Computed values

| formula | functional | remark | log₁₀ of the forward rate constant kf (s⁻¹) at 200 °C | log₁₀ of the forward rate constant kf (s⁻¹) at 300 °C | log₁₀ of the forward rate constant kf (s⁻¹) at 400 °C | log10 of the backward rate constant in site⁻¹ s⁻¹ at 300 °C and unit coverages |
|---|---|---|---|---|---|---|
| CNH(a) → NH(a) + C(a), RhAl(110), Al/Rh termination | harmonic transition-state theory on optB88-vdW//rev-vdW-DF2 | the same calculation in rev-vdW-DF2 missed its lab check on barriers | -9.2 | -5.8 | -3.3 | 1.8 |